First-principles data

DFT (r2SCAN) run on zirconium osmium germanide ZrOsGe (space group P-62m, hexagonal) finished: volumetric mass density = 11.79 g/cm^3, energy relative to competing phases = 21 meV per atom, E_coh = 6.58 eV/atom, DOS at EF = 0.44 per eV per atom